First-principles data

At the DFT (r2SCAN) level, the (110) surface plane of Al2RhFe2 in I4/mmm shows an electron work function of 4.81 eV. At the DFT (r2SCAN) level, AlMg2Ge2P5 in C2221 shows a formation energy from the elements of -0.46 eV per atom.